Simulation summary

Formula  Case  Theory  Remark  Thermochemical reaction threshold ΔE(0 K) [eV]
dissociative electron ionisation of an isolated MoCl₂ molecule giving neutral MoCl, Cl⁺ and 2 outgoing electrons  -  PBE0-D3(BJ)//ωB97X-D3(BJ)  not checked against measurements  16.87
gas-phase dissociative ionization e⁻ + GeHMe → GeMe + H⁺ + 2 e⁻  -  CCSD(T)//ωB97X-D3(BJ)  not checked against measurements  16.52
gas-phase dissociative ionization e⁻ + BH2Ph → BHPh⁺ + H + 2 e⁻  -  ωB97M-V//ωB97X-D3(BJ)  not checked against measurements  10.91
dissociative electron capture by gaseous ZrBr₄ to give ZrBr₃ + Br⁻  -  PBE0-D3(BJ)//ωB97X-D3(BJ)  not checked against measurements  0.93
ion-pair production in the gas phase (e + CHF₂CN → CF₂CN⁺ + H⁻ + e)  parent molecule: difluoroacetonitrile  PBE0-D3(BJ)//ωB97X-D3(BJ)  not checked against measurements  12.85
the gas-phase dissociative electron attachment e⁻ + SiClBr2I → SiClBrI + Br⁻  -  PBE0-D3(BJ)//ωB97X-D3(BJ)  not checked against measurements  0.41
gas-phase dissociative electron attachment e⁻ + CuMe2 → CuMe + CH3⁻  -  B2GP-PLYP-D3(BJ)//ωB97X-D3(BJ)  not checked against measurements; the double hybrid and the other functionals disagree  0.46
gas-phase dissociative ionization e⁻ + CoCp(NH3) → CoCp + NH3⁺ + 2 e⁻  -  r²SCAN-D4//ωB97X-D3(BJ)  not checked against measurements  11.41